DFT results

pristine Ru(0001), reaction EtI → I* + C2H5* (EtI = iodoethane), 1.01 nm² cell by r2SCAN+rVV10 → Bader charge of the reacting C atom at the transition state -0.09 e, Bader charge of the reacting I atom at the transition state -0.08 e